DFT results

Calculations on MoCl5 adsorbed on W(110)-(2×1)-O (0.5 ML, threefold hollow sites) (surface cell area 1.13 nm²) with transition-state theory on rev-vdW-DF2//r2SCAN+rVV10 (remark: not checked against measurements) yield a Arrhenius activation energy of molecular desorption (250 °C) of 1.76 eV, a log10 of the rate constant of molecular desorption in s⁻¹ (150 °C) of -3.7, a log10 of the rate constant of molecular desorption in s⁻¹ (250 °C) of 0.4, a log10 of the rate constant of molecular desorption in s⁻¹ (350 °C) of 3.1 and a log10 of the rate constant of molecular desorption in s⁻¹ (450 °C) of 5.0.